Calculated properties

formula  symmetry  method  result
GaTiN2  P3m1  DFT-r2SCAN  density 5.80 g/cm^3; formation energy with respect to competing phases 51 meV/atom
Ga2B  C2/m  DFT-r2SCAN  density 5.24 g/cm^3; formation energy with respect to competing phases 113 meV/atom; atomisation energy per atom 3.84 eV atom⁻¹; density of states at the Fermi level 0.21 per eV per atom